First-principles data

compound  space group  case  theory  result
Ge1 Pt1 Sc1  Pnma  Pd atom occupying a Pt lattice site (PdPt), 1 out of 8  r²SCAN  a-axis lattice constant 6.626 Å; cell length b 4.222 Å; cell parameter along the c axis 7.441 Å; mean dopant–neighbour distance over the 10 closest atoms 2.823 Å; volume change per atom -0.066 %
tetragonal platinous sulfide  -  Li atom occupying a Pt lattice site (LiPt), 1 out of 16  r²SCAN  a-axis lattice constant 3.483 Å; cell parameter along the c axis 6.169 Å; mean dopant–neighbour distance over the 4 closest atoms 2.381 Å; volume change per atom 0.247 %